Computed values

| crystal | system | functional | remark | ΔrG (298 K, 1 bar) [kJ/mol] | ΔrG (500 K, 1 bar) [kJ/mol] | ΔrG (700 K, 1 bar) [kJ/mol] |
|---|---|---|---|---|---|---|
| gas-phase reaction InH3(NCMe) → InH3 + MeCN | NCMe: acetonitrile | ωB97M-V//PBE0-D3(BJ) | this method missed its lab check | 16 | -9 | -35 |